{"formula": "O3-NaScO2", "case": "type: chalcopyrite", "xc": "a second structure type", "change of volume to the chalcopyrite form [%]": 30.9, "calculated change of the functional's gap to the chalcopyrite form [eV]": -0.22}